DFT results

BLYP gives Zn-site Hg in AsFrZn (space group P6_3/mmc, #194) (1 in 8) a calculated highest occupied to lowest unoccupied eigenvalue gap of 0.000 eV.

DD-r2SCANH predicts that In-site Pb (next to 4 P) in ordered In0.5Ga0.5P0.75As0.25 (space group Cm, #8) (1 in 8) (remark: doubtful: a missing or small moment may come from starting with too little spin, or none) has a total spin magnetic moment of the cell of 0.000 μB and a largest on-site spin moment of 0.000 μB.

PBEsol predicts that Ag3LiSc4Se8 (space group I-4, #82) has a V/N of 20.8 Å^3/atom.

HSE06 gives Se-site Br (site 1 of 2) in Ag2MgSSe3Si (space group Cm, #8) (1 in 12) an a of 8.188 Å, a unit-cell edge length b of 8.055 Å, a c-axis lattice parameter of 7.209 Å, a ⟨dNN⟩ at the dopant site of 2.490 Å and a lattice volume change on a per-atom basis of 1.798 %.

vdW-DF2 predicts that Hf2N4Sc3 (space group C2/m, #12) has a calculated Eg of 0.00 eV.

PBEsol gives the (110) surface of CsLiO4Se (space group F-43m, #216) (5.8 Å film) an EA of 1.60 eV.

PBEsol gives a neutral Mo vacancy in V2MoSi (space group P42/mmc) (32-atom cell) (remark: doubtful: the average over energy may be far from the value at the Fermi level itself, and can even change the other way) a density of electronic states g(E) within roughly 0.4 eV on either side of the Fermi level of 0.819 states/eV per atom.

SevenNet-0 (machine-learned potential) predicts that the (10-10) surface of CoGaY (space group P-62m, #189) (11.9 Å film) has an E_surf of 1.23 J/m².